1. SrMg2Pt(11-20) slab in R3m, d_slab = 6.9 Å: PET-MAD-S 1.6 (machine-learned potential) surface energy 0.8 J/m2
2. Cd3Hg2Te5 in Imm2: r2SCAN+D3(BJ) theoretical band gap 0.4 eV
3. Sb2SnTe3Se2 in P1: SCAN0 theoretical band gap 2.4 eV
4. Ga6Al2P7Sb in P1, In substituting for Al (next to 2 P and 2 Sb), 1 in 4: HSE06 substitution energy 0.9 eV
5. YAu in Cmcm, (100) surface, 5.5 Å film: r²SCAN work function 3.4 eV
6. Sc2CoAl4Ge2 in I4/mmm, Si at the Ge position, substituted fraction x = 1/8: HSE06 substitution energy 0.1 eV
7. TaNbO5 in C2, N at the O position (site 1 of 6), substituted fraction x = 1/30: PBEsol (remark: doubtful) theoretical widest gap near the Fermi level 1.659 eV
8. Fe2Ir(100) slab in C2/m, d_slab = 16.7 Å: r²SCAN density of states within about 0.2 eV of the Fermi level 0.699 states/eV per atom, spin polarisation near the Fermi level -29.40 %, largest spin moment on one atom 3.185 μB
9. Ca3Sn2PbHg3O6Cl6 in Cm: WC theoretical band gap 2.1 eV
10. CaYTeSe in R3m, (11-20) surface, 6.3 Å film: MVS work function 2.5 eV
11. Ba2SrMgO in P4/mmm, Y at the Ba position, substituted fraction x = 1/12: HSE06 density of states within about 0.4 eV of the Fermi level 0.623 states/eV per atom
12. TiNbMoS6, 2D form: LDA (VWN) (remark: doubtful: the average over energy may be far from the value at the Fermi level itself, and can even change the other way) density of states within about 0.4 eV of the Fermi level 0.644 states/eV per atom
13. Heusler HfPd2Sn(110) slab in Fm-3m, d_slab = 11.5 Å: HSE06 theoretical band gap 0.0 eV
14. Zn3Al2Se6 in R3, Bi at the Se position (site 1 of 4), substituted fraction x = 1/24: PBEsol (remark: doubtful) net spin moment of the cell 0.247 μB, largest spin moment on one atom 0.048 μB
15. Sc2ZrAlC in P4/mmm: PET-OMAD-S (machine-learned potential) shear modulus (Hill average) 86.40 GPa, Young's modulus (Hill average) 205.1 GPa, elastic constant C11 230.4 GPa, elastic constant C12 42.45 GPa, elastic constant C13 40.95 GPa, elastic constant C33 276.3 GPa
16. K2MgCl2I2 in I4/mmm, neutral H in an interstitial position, 35-atom simulation cell: r²SCAN (remark: doubtful) largest spin moment on one atom 0.759 μB
17. BiGaO3 in P21/c: r2SCAN+rVV10 theoretical smallest direct gap 3.750 eV
18. Y2ZrZn3(10-10) slab in P-3m1, d_slab = 8.4 Å: HSE06 (remark: doubtful: it includes the strain energy of another functional's geometry) surface energy 1.3 J/m2
19. rutile-type palladium(II) fluoride(001) slab, d_slab = 6.9 Å: WC work function 5.5 eV
20. Ag2TeS3(010) slab in Cc, d_slab = 11.4 Å: r²SCAN ionization energy 5.3 eV
21. Ti3CoRu2Si3 in Amm2: r²SCAN volume 14 Å³/atom
22. V2MnCo9 in P4/mmm, neutral Co antisite on the Mn site, 48-atom supercell, referenced to the pure elements: r²SCAN (remark: doubtful) defect formation energy -0.1 eV
23. Mg2CuNiGe2, (010) surface slab, ~12 Å thick ({001} of the parent tetragonal lattice), outermost Mg replaced by Cd: HSE06 theoretical band gap 0.0 eV
24. PbSi3 in P-4m2, In at the Pb position, substituted fraction x = 1/8: r²SCAN lattice constant a 4.050 Å, lattice constant c 5.901 Å, mean distance from the doped site to its 4 nearest neighbours 2.564 Å, change in volume per atom -0.469 %
25. CrFe4Rh in F-43m, neutral Fe vacancy defect, 24-atom simulation cell: PBEsol (remark: doubtful) mean outward shift of the defect site's first shell of neighbours -0.119 Å, largest shift of a host atom 0.138 Å
26. K2ThAu2Te4 in C2/m, (100) surface, 8.1 Å film: revTPSS (remark: doubtful: it includes the strain energy of another functional's geometry) surface energy 0.2 J/m2
27. Pd3Au12In in P4/mmm, neutral Pd vacancy defect (site 1 of 2), 32-atom supercell, referenced to the pure elements: r2SCAN+SOC (remark: doubtful: it includes the strain energy of another functional's geometry) defect formation energy 0.9 eV
28. Y2Sc6O in Fm-3m, Hf at the Y position, substituted fraction x = 1/8: r2SCAN+D3(BJ) substitution energy -0.1 eV
29. Ba2AuN in R-3m, (11-20) surface, 6.0 Å film: HSE12s+SOC theoretical band gap 0.9 eV
30. Hf2Ti2GeSi7 in C2, neutral Si vacancy defect (next to 1 Ge, 3 Hf, 4 Si and 2 Ti), 24-atom simulation cell: vdW-DF3-opt1 density of states within about 0.4 eV of the Fermi level 0.478 states/eV per atom
31. Sc6As5Te in C2/m, W at the Sc position (site 2 of 2), substituted fraction x = 1/18: HISS density of states within about 0.4 eV of the Fermi level 0.169 states/eV per atom
32. chalcopyrite copper aluminum ditelluride: HSE06 theoretical widest gap near the Fermi level 2.252 eV, theoretical gap between filled and empty levels 2.252 eV; vs experiment: band gap 2.06 eV (approximate)